Calculated properties

At the r2SCAN meta-GGA level, Sc₆Sb₂P in P-62m, No. 189 shows a calculated band gap of 0.00 eV.
At the GW (G0W0@r2SCAN) level, beta-SeO₂ shows a calculated band gap of 5.92 eV.
At the HSE06 hybrid DFT level, TlAgTcCl₆ in P-31c, No. 163 shows a calculated band gap of 2.27 eV.
At the r2SCAN meta-GGA level, Ca₆CuIn₅ in Cmmm, No. 65 shows a calculated band gap of 0.00 eV.
At the HSE06 hybrid DFT level, C₁₆H₂₈Cu₄I₄N₄O₂S₂ in P-1, No. 2 shows a calculated band gap of 4.15 eV.
At the HSE06 hybrid DFT level, Cs4As2O7 in C2 shows a calculated band gap of 5.49 eV.
According to HSE06 hybrid DFT, Cu₂ZnO₄ in I4₁/a, No. 88 has a calculated band gap of 1.70 eV.
At the HSE06 hybrid DFT level, MnInSn₂S₅ in P2₁, No. 4 shows a calculated band gap of 0.58 eV.
According to HSE06 hybrid DFT, KCd₂AcF₈ in I-4m2, No. 119 has a calculated band gap of 6.36 eV.
At the r2SCAN meta-GGA level, CaPdO₃ in P2₁/m, No. 11 shows a calculated band gap of 0.77 eV.
According to HSE06 hybrid DFT, Ca3Zr3WN8 in R-3m has a calculated band gap of 1.33 eV.
At the HSE06 hybrid DFT level, SrAuScTe3 in P21/m shows a calculated band gap of 0.69 eV.
At the HSE06 hybrid DFT level, C₁₇H₁₄N₄OS in P-1, No. 2 shows a calculated band gap of 3.46 eV.
According to HSE06 hybrid DFT, TlBaVF₆ in P3m1, No. 156 has a calculated band gap of 3.63 eV.
At the r2SCAN meta-GGA level, Na₂Ba₄Ru₂O₁₁ in Amm2, No. 38 shows a calculated band gap of 0.17 eV.
At the HSE06 hybrid DFT level, Mn₂(PO₄)₃ in R-3, No. 148 shows a calculated band gap of 0.27 eV.